Simulation summary

crystal	symmetry	method	remark	ΔE_f [eV atom⁻¹]
Zr2NS	P4/mmm	PET-OMAD-S (machine-learned potential)	-	-1.5
Mo2S3Te	P3m1, no. 156	DFT (r2SCAN)	doubtful: it includes the strain energy of another functional's geometry	-0.8